crystal & space group & case & functional & remark & result & measured \\
\hline
B2NP & R3m & -0.8% biaxial strain in the (11-20) plane & PET-MAD-S 1.6 (machine-learned potential) & - & lowest zone-centre optic mode frequency (negative when imaginary) 305.5 1/cm & - \\
HfZrN2 & P4/mmm & -3% biaxial strain in the (001) plane, other dimensions held & PBEsol & - & electronic DOS in a window of about ±0.2 eV centered on the Fermi energy 0.287 states/eV per atom; mean carrier speed at the Fermi energy 10.53 10⁵ m/s; elastic strain energy 52.80 meV/atom; mean in-plane normal stress in the tension-positive convention -26.19 GPa & - \\
beta-Si3N4 & P63/m & +4.5% shear strain between [0001] and [11-20] & HSE06@PBE & - & calculated smallest direct gap 5.969 eV & unstrained Si3N4 (γ, spinel, Fd-3m): band gap = 5.05 eV \\
tetragonal MoGeO$_4$ & I$\bar{4}$m2 & - & r2SCAN & - & calculated E$_g$ 0.00 eV & - \\
orthorhombic Mn$_2$FePtNi$_{12}$ & Pmmm & -1% biaxial strain in the (010) plane & PBEsol & - & maximum first-shell bond length around iron 2.485 Å; strain along the (010) plane normal 1.141 % & - \\
trigonal InGa$_2$P$_3$ & P3m1 & - & PBEsol & - & formation energy from the elements -0.31 eV atom⁻¹ & - \\
NbSe$_2$ (niobium(IV) selenide) & - & nanosheet, -1.2% biaxial strain in its plane & GFN1-xTB (tight binding) & - & lowest zone-centre optic mode frequency (negative when imaginary) 112.1 1/cm & - \\
L12 NiAu$_3$ & - & -1.5% uniaxial strain along [110] & PBEsol & - & mass per unit volume 17.29 g/cm3; mean nearest-neighbour distance 2.765 Å; smallest first-neighbour distance of gold 2.765 Å; maximum first-shell bond length around gold 2.815 Å; average transverse strain 0.624 % & - \\
rhombohedral BaHfCCl & R3m & - & revTPSS & doubtful: it includes the strain energy of another functional's geometry & formation energy from the elements -0.89 eV atom⁻¹ & - \\
hexagonal close-packed thallium metal & - & +1% biaxial strain in the (0001) plane, other dimensions held & PW91 & - & electronic DOS in a window of about ±0.2 eV centered on the Fermi energy 0.449 states/eV per atom; mean carrier speed at the Fermi energy 10.46 10⁵ m/s; elastic strain energy 0.616 meV/atom; mean in-plane normal stress in the tension-positive convention 0.578 GPa & - \\
YInAl2O6 & R32 & - & PBEsol & - & lowest zone-centre optic mode frequency (negative when imaginary) -99.03 1/cm; direction-averaged optical dielectric constant 4.478 & - \\
trigonal CdSnSb$_2$ & P3m1 & +2% uniaxial strain along [0001] & SevenNet-0 (machine-learned potential) & - & atomic volume 36.9 Å^3/atom & - \\
SrMgCuAs2 & P3m1 & - & MACE-MPA-0 (machine-learned potential) & - & Hill-averaged shear modulus G$_H$ 25.66 GPa; isotropic Young's modulus in the Voigt–Reuss–Hill (VRH) scheme 65.54 GPa; second-order elastic constant C$_{11}$ 80.27 GPa; second-order elastic constant C$_{12}$ 32.06 GPa; second-order elastic constant C$_{13}$ 32.53 GPa; second-order elastic constant C$_{33}$ 86.05 GPa & - \\
GeSe (germanium monoselenide) & - & nanosheet & PBE & - & ionisation energy 4.52 eV & - \\
orthorhombic Al$_3$B$_5$N$_8$ & Amm2 & at 4 GPa & rev-vdW-DF2 & doubtful & orientationally averaged effective hole mass (harmonic average) 1.099 m0 & - \\
tetragonal ordered MgZr$_{0.5}$Ti$_{0.5}$O$_3$ & I4/m & - & r²SCAN+rVV10 & - & electron band mass 0.96 m0 & - \\